At the DFT-r2SCAN level, TiV₂Pd₉ in P4/mmm shows a heat of formation of -0.40 eV per atom.

At the DFT-r2SCAN level, Pd₁₆Se₇ in I4̄3m shows a heat of formation of -0.23 eV per atom.

According to DFT-r2SCAN, Y2FeNiC in P4/mmm has a heat of formation of -0.23 eV per atom.

According to r2SCAN+rVV10, K₂PdWS₄ in Fddd has a heat of formation of -0.98 eV per atom.

According to DFT-r2SCAN, TaV₂Ru in F4̄3m has a heat of formation of -0.29 eV per atom.

At the r2SCAN+U level, Mn3In2Sb3O14 in C2/m shows a heat of formation of -1.84 eV per atom.

At the DFT-r2SCAN level, Zr₅GaGe₃ in P6₃/mcm shows a heat of formation of -0.83 eV per atom.

According to DFT-r2SCAN, Sr₂Pd₄CuSn₃ in P4̄m2 has a heat of formation of -0.64 eV per atom.

According to DFT-r2SCAN, Y₃FeAg in P2₁/m has a heat of formation of -0.08 eV per atom.

At the DFT-r2SCAN level, YFe₂GeC in Cmcm shows a heat of formation of -0.38 eV per atom.

At the DFT-r2SCAN level, BaCaGe₃ in Cmcm shows a heat of formation of -0.62 eV per atom.

At the DFT-r2SCAN level, EuGeRuO₆ in P312 shows a heat of formation of -1.96 eV per atom.